{"compound": "the reaction Ru(CH2CHCHCH2)(PhEt)* → Ru(CH2CHCHCH)(PhEt)* + H* on Ru(10-15) precovered with 1.2 PhEt per nm²", "system": "1.69 nm² cell, PhEt: ethylbenzene", "method": "r2SCAN+rVV10//rev-vdW-DF2", "remark": "the same calculation in rev-vdW-DF2 missed its lab check on clean surfaces' barriers; it binds differently on the clean surface", "transition-state energy relative to that on the clean surface, both referenced to the gas phase [eV]": -0.71}
{"compound": "reaction Ir(C2H4)2(Cp)* → Ir(C2H4)2* + (Cp)* on Ir(211) precovered with 7.7 CO per nm²", "system": "1.82 nm² surface supercell", "method": "optB88-vdW//rev-vdW-DF2", "remark": "the same calculation in rev-vdW-DF2 missed its lab check on clean surfaces' barriers; the barrier may be too high, as the path starts above the reactants' lowest state; the clean surface was searched harder than the layer; DFT didn't follow the whole path; it binds differently on the clean surface", "transition-state energy relative to that on the clean surface, both referenced to the gas phase [eV]": 5.63}
{"compound": "the reaction Rh(CH2CHCH2)(CO)2* → Rh(CH2CHCH2)(CO)* + CO* on Rh(211) precovered with 7.5 CO per nm²", "system": "1.07 nm² cell", "method": "rev-vdW-DF2", "remark": "this method missed its lab check on clean surfaces' barriers; it binds differently on the clean surface", "transition-state energy relative to that on the clean surface, both referenced to the gas phase [eV]": 2.01}